{"compound": "Y-doped polar orthorhombic ZrO₂ (Pca2₁) with Y on 6.25% of cation sites and charge-compensating vacancies on 1.56% of O sites", "system": "(001) film at +2% biaxial strain, one quasi-random Zr30Y2O63 cell, single domain, axis 1 the long one and 3 along the polarization as counted from fluorite", "method": "DFT (r2SCAN)", "remark": "not checked against measurements", "stiffness tensor element c11 [GPa]": 206, "stiffness tensor element c22 [GPa]": 341, "stiffness tensor element c33 [GPa]": 338, "stiffness tensor element c23 [GPa]": 105, "stiffness tensor element c13 [GPa]": 61, "stiffness tensor element c12 [GPa]": 59}
{"compound": "wurtzite Al₀.₇₅Sc₀.₂₅N with 16.7% Y on the cation sublattice", "system": "(0001) film at 0% biaxial strain, one quasi-random Al28Sc12Y8N48 cell, single domain", "method": "DFT (LDA)", "remark": "not checked against measurements", "stiffness tensor element c11 [GPa]": 264, "stiffness tensor element c12 [GPa]": 152, "stiffness tensor element c13 [GPa]": 135, "stiffness tensor element c33 [GPa]": 178, "stiffness tensor element c44 [GPa]": 90}